Calculated properties

| formula | space group | system | theory | result |
|---|---|---|---|---|
| Zr₂SiGeO₈ | #119 | - | r²SCAN+D3(BJ)-ATM | static dielectric constant κ 13.7 |
| HfMoTi2N4 | Pmm2 | - | r2SCAN meta-GGA | crystal density 8.734 g/cm^3; average nearest-neighbour interatomic distance 2.145 angstrom; cell length a 2.959 angstrom; cell length b 5.348 angstrom; c-axis length 5.121 angstrom; avg. NN distance at the Mo site (6 neighbors) 2.172 angstrom |
| TiNbTa₄ | #216 | - | MS1 | volume 18.4 Å³ per atom |
| MgSnSe₂ | #166 | P = 2 GPa | DFT (PBEsol) | N(E) within ~0.2 eV of EF 0.035 states/eV per atom |